Calculated properties

| formula | symmetry | method | polycrystalline shear modulus in the Voigt-Reuss-Hill approximation [GPa] | Young's modulus (Voigt–Reuss–Hill average) [GPa] | isotropic Poisson ratio (VRH) | longitudinal sound velocity v_l (polycrystalline) [km/s] | v_t (polycrystal) [km/s] | Debye temperature derived from elastic moduli [K] |
|---|---|---|---|---|---|---|---|---|
| YSc2N3 | Immm | PBEsol | 145.7 | 349.7 | 0.200 | 8.826 | 5.405 | 770.6 |